Simulation summary

At the r²SCAN+rVV10 level, Ba2AsP (Cm) shows a nearest neighbours (As–P) of 2.38 Å and a nearest neighbours (Ba–P) of 3.20 Å.

According to HSE06, the hafnium zirconium nitride Hf5ZrN3 (C2/m) has a calculated band gap of 0.00 eV.

According to r2SCAN, SrAgSeF (P4/nmm) has a bulk modulus of 59 GPa.

At the r²SCAN+U+rVV10 level, the cesium silver molybdenum bromide CsAg2MoBr8 (P-1) shows an electron mass (at 9° from [1−1−1]) of 0.79 m_e, an electron mass (at 22° from the normal to the ac plane) of 2.0 m_e and an electron mass (at 20° from [101]) of 33 m_e.

At the r²SCAN+rVV10 level, CaRbSbS4 (P21/m) shows a field gradient Vzz (Rb) of 2.15 ×10²¹ V/m², a field gradient's asymmetry (Rb) of 0.42, a quadrupole coupling size (Rb) of 6.93 MHz, a highest NQR line (Rb) of 3.56 MHz, a field gradient Vzz (Ca) of 1.83 ×10²¹ V/m² and a field gradient's asymmetry (Ca) of 0.86.

At the r2SCAN level, the barium rhodium phosphide BaRh2P2 (I4/mmm) shows a permittivity at 633 nm (ε1) of 2.6 and a permittivity at 633 nm (ε2) of 9.2.

At the r2SCAN level, intermetallic TiNb2Sn (P42/mmc) shows an interband ε2 (3 eV) of 18 and an interband ε2 (5 eV) of 8.5.

At the r2SCAN level, Heusler MnCo2Ge shows a states at the Fermi level per eV per atom of its element (Co 3d) of 0.31, a states at the Fermi level per eV per atom of its element (Mn 3d) of 0.34, a states at the Fermi level per eV per atom of its element (Ge 4s) of 0.022 and a states at the Fermi level per eV per atom of its element (Ge 4p) of 0.16.

According to r2SCAN, intermetallic Pd2ZnAl6 (C2/m) has a width of hyperbolic range of 0.00 eV and a mean interband ε2 from 800 to 2500 nm of 82.

At the r2SCAN level, the iron ruthenium gallium germanide Fe4Ru8Ga3Ge (R-3m) shows a formation energy of -0.23 eV per atom.

At the r²SCAN+rVV10 level, IrAsTe4 (P2/m) shows a mean interband ε2 from 800 to 2500 nm of 23.

According to r2SCAN, ZnGa3Al4 (Imm2) has a calculated band gap of 0.00 eV.

At the r2SCAN level, Ca3TeO6 (R-3) shows a mean Bader basin volume (Ca) of 12.1 Å³, a mean Bader basin volume (Te) of 8.3 Å³ and a mean Bader basin volume (O) of 14.7 Å³.

According to r2SCAN, Sr2Zn15Al2 (R-3m) has a formation energy of -0.20 eV per atom.

According to r²SCAN+rVV10, C26H36N2O10Zn (C2) has a quadrupole coupling size (Zn) of 18.3 MHz and a highest NQR line (Zn) of 4.97 MHz.

At the r2SCAN level, Sr3Pt4Ga4 (I-43m) shows a mean Bader charge (Sr) of 1.40 e, a mean Bader charge (Pt) of -1.30 e and a mean Bader charge (Ga) of 0.25 e.

At the r²SCAN+rVV10 level, CdCaSrAsP (Cmc21) shows a nearest neighbours (Cd–As) of 2.66 Å, a nearest neighbours (Cd–P) of 2.68 Å, a nearest neighbours (Ca–As) of 2.93 Å and a nearest neighbours (Sr–As) of 3.11 Å.

According to r2SCAN, Y2Cu2Zn (Immm) has a formation energy of -0.28 eV per atom.

At the r2SCAN level, HfFePt2 (I4/mmm) shows a mean interband ε2 from 800 to 2500 nm of 15.

At the r2SCAN level, intermetallic Sc3Cu3Ga8 (Immm) shows a states at the Fermi level of 0.37 per eV per atom.

According to r2SCAN, the cesium mercury fluoride Cs2HgF4 (I4/mmm) has an electrons per atom (filled shells, Cs 5p) of 5.9, a band centre from the valence band top (filled shells, Cs 5p) of -6.34 eV, an electrons per atom (filled shells, Hg 5d) of 9.9, a band centre from the valence band top (filled shells, Hg 5d) of -4.21 eV, an electrons per atom (filled shells, F 2p) of 5.8 and a band centre from the valence band top (filled shells, F 2p) of -2.32 eV.

According to r²SCAN+rVV10, NaCHN4·H2O (Pmma) has a formation energy of -0.42 eV per atom.

According to r2SCAN, intermetallic TaVCo (Amm2) has a magnetic moment of 0.00 μB per atom.

At the r2SCAN level, CaRu2GaP (I4mm) shows an electrons per atom (filled shells, Ru 4d) of 7.6, a band centre from the Fermi level (filled shells, Ru 4d) of -2.29 eV, an electrons per atom (filled shells, Ga 4s) of 1.2, a band centre from the Fermi level (filled shells, Ga 4s) of -6.79 eV, an electrons per atom (filled shells, Ga 4p) of 2.3 and a band centre from the Fermi level (filled shells, Ga 4p) of -2.90 eV.